ZrC (space group Fm3̄m), Bᵢ migration, at the highest saddle for diffusion in three dimensions, B next to 2 C by DFT (r2SCAN) → energy ħω of the lower of the two B modes transverse to the diffusion path (frozen lattice) 117 meV, higher B vibrational frequency ħω normal to the jump path in a rigid host lattice 133 meV
MoN (space group Pnma), V_N–B complex, B next to 6 Mo by DFT (r2SCAN) → B LVM energy (lowest of 3 modes, fixed host) 75 meV, B vibrational energy ħω (middle of three modes, frozen host lattice) 78 meV, energy of the highest of the three local vibrational modes of B in a frozen host lattice 91 meV
Ta₂AlC (space group P6₃/mmc), Bᵢ migration, at rest B takes a site of C and pushes that atom out, at the highest saddle for diffusion within the (001) plane, B next to 3 Al and 2 Ta by DFT (r2SCAN) → energy ħω of the lower of the two B modes transverse to the diffusion path (frozen lattice) 57 meV, higher B vibrational frequency ħω normal to the jump path in a rigid host lattice 91 meV